{"compound": "Sc2TiO5", "space_group": "Cmc2_1, #36", "method": "DFT-r2SCAN", "volume [Å³ per atom]": 12.5}
{"compound": "Sr2Hf7O16", "space_group": "R-3, #148", "method": "r2SCAN+rVV10", "density [g/cm³]": 8.99, "energy above competing phases [meV/atom]": 6, "cohesive energy [eV/atom]": 7.65}
{"compound": "Hf2Pt3Zn", "space_group": "P4mm", "method": "DFT-r2SCAN", "bulk modulus [GPa]": 184}
{"compound": "Mg2CdTeSe2", "space_group": "Cmc2_1, #36", "method": "Boltzmann equation in r2SCAN", "share of the lattice thermal conductivity that is tunnelling between modes in r2SCAN at 300 K [%]": 1.77, "ratio of the best direction's lattice thermal conductivity to the worst's at 300 K by the Boltzmann equation in r2SCAN": 1.32, "lattice thermal conductivity in its worst direction at 300 K by the Boltzmann equation in r2SCAN [W/(m K)]": 4.23, "mean width of the phonons, as a share of their frequency, in r2SCAN at 300 K [%]": 1.1, "mean lattice thermal conductivity at 300 K by the Boltzmann equation in r2SCAN [W/(m K)]": 4.84}
{"compound": "SrTiN2", "space_group": "P4/nmm, #129", "method": "HSE06+D3", "formation energy [eV per atom]": -1.59}
{"compound": "SrZn2O3", "space_group": "Immm, #71", "method": "DFT-HSE06", "lattice thermal conductivity along a at 300 K by the Boltzmann equation in HSE06 [W/(m K)]": 4.04, "lattice thermal conductivity along b at 300 K by the Boltzmann equation in HSE06 [W/(m K)]": 4.31, "lattice thermal conductivity along c at 300 K by the Boltzmann equation in HSE06 [W/(m K)]": 3.64, "free path beyond which half of the heat is carried at 300 K by the Boltzmann equation in HSE06 [nm]": 12.2, "mean lattice thermal conductivity with one isotope of each element at 300 K by the Boltzmann equation in HSE06 [W/(m K)]": 4.02, "share of the heat-carrying phonons' scattering that is by four-phonon collisions at 300 K by the Boltzmann equation in HSE06 [%]": 12.8}
{"compound": "ScZr2Te4", "space_group": "C2/m, #12", "method": "r2SCAN+rVV10", "volume [Å³ per atom]": 27.5}
{"compound": "M-fergusonite LuNbO4", "method": "DFT-r2SCAN", "lattice thermal conductivity in its best direction at 300 K by the Boltzmann equation in r2SCAN [W/(m K)]": 5.50}
{"compound": "Mg2VO4", "space_group": "I4/mmm, #139", "method": "DFT-r2SCAN", "formation energy [eV per atom]": -2.50}
{"compound": "La3ZnGe3", "space_group": "Imm2, #44", "method": "DFT-r2SCAN", "remark": "the magnetic order is undecided", "magnetic moment [μB per atom]": 0.00}
{"compound": "Hf4Al5", "space_group": "I4/mmm", "system": "(301) surface", "method": "DFT-r2SCAN", "surface energy [J/m²]": 1.75}
{"compound": "Tb3Mn2Co7", "space_group": "R-3m, #166", "method": "r2SCAN, with independent particles", "film's extinction coefficient k at 365 nm": 2.79, "film's refractive index n at 365 nm": 2.27}
{"compound": "alpha-Al2O3", "space_group": "R-3c, #167", "experiment": "band gap = 8.8 eV (α, direct)", "method": "G0W0 with the Bethe-Salpeter equation (from r2SCAN)", "computed optical gap by G0W0 and the Bethe-Salpeter equation [eV]": 9.22, "energy of the lowest direct exciton by G0W0 and the Bethe-Salpeter equation [eV]": 9.22, "computed binding energy of the exciton that the optical gap counts [eV]": 0.48}
{"compound": "Ba3O2Br", "space_group": "P2_1/m, #11", "system": "(11-1) surface plane", "method": "DFT-r2SCAN", "work function [eV]": 1.97}
{"compound": "KH2PO3S", "space_group": "Cm, #8", "method": "DFT-r2SCAN", "electronic permittivity by r2SCAN": 2.66}
{"compound": "alpha-Ca2SiO4", "space_group": "P-3m1, #164", "method": "DFT-HSE06", "lattice thermal conductivity in its best direction at 300 K by the Boltzmann equation in HSE06 [W/(m K)]": 6.17}